InGaZnO4 in the amorphous state, O atom (neighbours In at 2.11 Å (which has 5 O), In at 2.12 Å (5 O), In at 2.13 Å (5 O); 2.77 Å from the defect) at an O vacancy holding one H (charge +1; as H on metal; the missing O was bonded to 1 In, 1 Ga and 1 Zn; nearest metals Ga at 2.0 Å, Zn at 2.0 Å, In at 2.5 Å, Zn at 3.2 Å and In at 3.4 Å); LAK on r2SCAN geometries (remark: such values missed their lab check; a learned potential made the glass); nuclear quadrupole coupling constant C_Q of ¹⁷O: 5.41 MHz; EFG asymmetry parameter η: 0.44